First-principles data

- K₃TaTe₄ (space group I-43m, #217): DFT (r2SCAN) electron band mass 0.82 m_e
- Cu₂InGaS₄ (space group I-4, #82): MS0 computed smallest valence-to-conduction band gap at the same k-point 0.727 eV
- Ag₂CdGeTe₄ (space group I-42m, #121): DFT-LDA mean atomic volume 30.2 Å3/atom
- V₃Zn (space group P4/mmm, #123): BEEF-vdW (remark: without LO-TO splitting) top zone-centre optical mode 301 1/cm
- IrRhPt₁₀ (space group C2/m, #12): HISS mean atomic volume 14.8 Å3/atom
- TiV₂Ru (space group F-43m, #216): hybrid DFT (HSE06) formation energy from the elements -0.34 eV per atom
- Bi3O4Cl (space group P4/mmm): r²SCAN+D4 formation energy from the elements -1.40 eV per atom
- ordered SrSe₀.₈Te₀.₂ (space group Immm, #71), +2.4% uniaxial strain along [001]: DFT (PBEsol) (remark: without LO-TO splitting) top zone-centre optical mode 173 1/cm
- SrAg₂Au (space group R3m, #160): MACE-MPA-0 (machine-learned potential) elastic modulus C44 13.69 GPa, νH 0.319, polycrystalline longitudinal sound velocity 2.719 km/s, transverse wave speed cT in a polycrystalline solid 1.403 km/s, elastic-constant Debye temperature TD 159.1 K
- Al₅NAs₄ (space group Imm2, #44): MACE-MPA-0 (machine-learned potential) ω_max(Γ) of the simulation cell 597.5 1/cm
- Zn₂PbSiN₄ (space group Pm, #6): DFT (r2SCAN) ρ 6.886 g/cm3, nearest-neighbor distance averaged over all atoms 1.880 Å, unit-cell parameter a 5.354 Å, lattice parameter b 3.227 Å, length of lattice vector c 5.892 Å, conventional unit cell angle β 90.79 deg
- CsNa₂H₃ (space group Immm, #71): r²SCAN+D3(BJ) (remark: doubtful) electron band mass 0.51 m_e